First-principles data

When a 4-atom Mo cluster on α-cristobalite SiO2(101) with 4.9 single silanols per nm² (lowest flat-lying form) is calculated with r2SCAN+rVV10 (remark: may include a change of the surface itself; the flat form isn't level), the shortest Mo-Mo internuclear distance in the cluster is 2.18 Å, the shortest distance to a surface O atom is 2.23 Å, the net Bader charge of the cluster is 0.88 e, the Σm_Hirshfeld over the cluster atoms (spin only) is 0.0 μB and the adhesion energy relative to the free cluster frozen in its supported geometry (positive = bound) is 2.77 eV.